r2SCAN gives Na3Yb2B3O9 [#38] an unsigned on-site spin magnetic moment (Yb, w/ SOC) of 0.85 μB.
r2SCAN+rVV10 predicts that CsCu2SnCl8 [P-1] has an unsigned on-site spin magnetic moment (Cu, w/ SOC) of 0.33 μB.
r2SCAN+rVV10 gives NpTlBr5 [#15] an unsigned on-site spin magnetic moment (Np, w/ SOC) of 2.80 μB.
r2SCAN+rVV10 predicts that NpHgAgCl6 [#149] has an unsigned on-site spin magnetic moment (Np, w/ SOC) of 3.40 μB and a net spin moment with SOC of 3.84 μB per formula unit.
r2SCAN gives CrPd3Pt12 [P4/mmm] an unsigned on-site spin magnetic moment (Cr, w/ SOC) of 3.05 μB.
r2SCAN+rVV10 predicts that PuAgCs2Br6 [#225] has an unsigned on-site spin magnetic moment (Pu, w/ SOC) of 4.63 μB.
r2SCAN+rVV10 gives Sn2UF8 [#12] an unsigned on-site spin magnetic moment (U, w/ SOC) of 1.57 μB and a net spin moment with SOC of 1.92 μB per formula unit.
r2SCAN+rVV10 predicts that TiBeCsTe3 [#11] has an unsigned on-site spin magnetic moment (Ti, w/ SOC) of 0.91 μB and a net spin moment with SOC of 1.00 μB per formula unit.
r2SCAN gives TaFeSi [P-62m] an unsigned on-site spin magnetic moment (Fe, w/ SOC) of 2.08 μB.
r2SCAN predicts that CuPb3Ge5O14 [#15] has an unsigned on-site spin magnetic moment (Cu, w/ SOC) of 0.68 μB and a net spin moment with SOC of 1.00 μB per formula unit.
r2SCAN+U gives K3Ce3PuO8 [R-3m] an unsigned on-site spin magnetic moment (Ce, w/ SOC) of 0.92 μB and an unsigned on-site spin magnetic moment (Pu, w/ SOC) of 3.43 μB.
r2SCAN+U+rVV10 gives NaTl2TiCl6 [P-1] an unsigned on-site spin magnetic moment (Ti, w/ SOC) of 0.83 μB.
r2SCAN+rVV10 gives NpAuNaTe3 [#63] an unsigned on-site spin magnetic moment (Np, w/ SOC) of 3.21 μB.
r2SCAN predicts that tetragonal Heusler SnFeRh2 has an unsigned on-site spin magnetic moment (Rh, w/ SOC) of 0.43 μB, an unsigned on-site spin magnetic moment (Fe, w/ SOC) of 3.38 μB and a net spin moment with SOC of 4.12 μB per formula unit.
r2SCAN+U gives Ni2ZnTeO6 [#58] an unsigned on-site spin magnetic moment (Ni, w/ SOC) of 1.69 μB.
r2SCAN+rVV10 gives AmRbS2 [#194] an unsigned on-site spin magnetic moment (Am, w/ SOC) of 5.67 μB and a net spin moment with SOC of 5.84 μB per formula unit.
r2SCAN gives VZr6Sb2 [#189] an unsigned on-site spin magnetic moment (V, w/ SOC) of 1.33 μB.
r2SCAN gives NbTlLiF6 [#163] an unsigned on-site spin magnetic moment (Nb, w/ SOC) of 0.49 μB and a net spin moment with SOC of 1.00 μB per formula unit.
r2SCAN gives GaAuAgMn [#115] an unsigned on-site spin magnetic moment (Mn, w/ SOC) of 4.16 μB.
r2SCAN gives PtNiTi2 [#123] an unsigned on-site spin magnetic moment (Ti, w/ SOC) of 0.52 μB.
r2SCAN+U+rVV10 predicts that MnPb2Br6 [#12] has an unsigned on-site spin magnetic moment (Mn, w/ SOC) of 4.57 μB.
r2SCAN+U predicts that Ni15Te12O34Cl10 [#2] has an unsigned on-site spin magnetic moment (Ni, w/ SOC) of 1.68 μB and a net spin moment with SOC of 2.00 μB per formula unit.
r2SCAN predicts that Rb2U3RuO12 [R-3m] has an unsigned on-site spin magnetic moment (Ru, w/ SOC) of 1.05 μB.
r2SCAN+rVV10 gives ZrI2Br [Cmcm] an unsigned on-site spin magnetic moment (Zr, w/ SOC) of 0.18 μB.